CaCo<sub>2</sub>CO (space group Fmmm, orthorhombic) by RPBE (remark: doubtful: it includes the strain energy of another functional's geometry) -> E<sub>f</sub> -0.34 eV/atom
Cr<sub>3</sub>NbN<sub>4</sub> (space group P4/mmm, tetragonal), using the Ti<sub>3</sub>NbN<sub>4</sub> cell parameters by revPBE -> DOS near E<sub>F</sub> (about ±0.2 eV) 0.363 states/eV per atom, spin polarisation of the electronic states near the Fermi level 20.49 %, highest spin magnetic moment among all atomic sites 2.815 μ_B
SnBi<sub>2</sub>Te<sub>4</sub>, 2D slab by WC (remark: doubtful) -> calculated minimum direct band gap 0.966 eV
Nd<sub>3</sub>CoGe<sub>2</sub> (space group Pnma, orthorhombic) by GGA-PBE -> atomic volume 24.4 A^3/atom